| crystal | symmetry | case | functional | electron affinity (EA) [eV] |
|---|---|---|---|---|
| monoclinic Hf3S4Se2 | Cm | sheet, layer count 2 | PBE0@PBE | 4.5 |
| CdI2-type MgI2 | P-3m1 | sheet, 1 layer | r²SCAN+D3(BJ) | 2.4 |